Formula & Space group & Case & Theory & CBM depth below vacuum [eV] & expt. \\
\hline
beta-N4Si3 (0001) surface & P63/m, no. 176 & 7.3 Å thin film & WC & 3.96 & N4Si3 (amorphous): electron affinity 2.1 eV \\
Bi2GeTe4 & R-3m, no. 166 & sheet, 2-layer & LDA & 4.36 & - \\
ordered Mg0.25Zn0.75O (11-20) surface & R-3m, no. 166 & 7.6 Å thin film & GGA-PBE & 4.67 & - \\
SnTe & R-3m, no. 166 & sheet, 1 layer thick & rev-vdW-DF2 & 4.13 & SnTe (cubic, Fm-3m): electron affinity 4.5 eV (298 K) \\